Computed values

At the r2SCAN + SOC level, InCr4Se8 (F-43m, no. 216) shows a spin magnetization of 0.43 T.
According to r2SCAN + SOC, NbMn4Ni15 (P4/mmm) has a spin magnetization of 1.12 T.
According to r2SCAN + SOC, Ti4Mn3Ga (P4/mmm, no. 123) has a spin magnetization of 0.17 T.
According to r2SCAN + SOC, Fe3Pd4 (C2/m, no. 12) has a spin magnetization of 1.27 T.